DFT results

Calculations on Hf$_{2}$FeRh (P4/mmm) with DFT (r2SCAN) yield a states at Fermi level with spin-orbit coupling of 0.54 per eV per atom and a cohesive energy with spin-orbit coupling of 6.04 eV/atom.

With DFT (r2SCAN), we obtain for Ti12CuSn3 (Pmmm) a states at Fermi level with spin-orbit coupling of 0.98 per eV per atom.

With r²SCAN+rVV10, we obtain for InSb$_{3}$ (P4/nmm) a states at Fermi level with spin-orbit coupling of 0.23 per eV per atom.

With DFT (r2SCAN), we obtain for Y$_{2}$Pt (C2/m) a states at Fermi level with spin-orbit coupling of 0.66 per eV per atom and a cohesive energy with spin-orbit coupling of 5.38 eV/atom.